Calculated properties

transition-state theory on r2SCAN+rVV10 (no better than guessing on published processes) predicts that the initial uptake of (cyclopentadienyl)tris(dimethylamido)hafnium after the inhibitor acetylacetone (enol) (100 Pa; a full layer wherever it stays) on bare Ru(0001) as against amorphous HfO2 with 6.7 × 10¹⁴ OH/cm² (precursor pressure of 10 Pa) (remark: this method missed its lab check on sticking probabilities; first steps on ideal surfaces, not a film's selectivity; one patch of a glass that a learned potential made; this approach missed its lab check on selectivity; uptake on HfO2 is rough) has a log10 of the Ru(0001)/HfO2 uptake rate ratio at 150 °C of 24.0.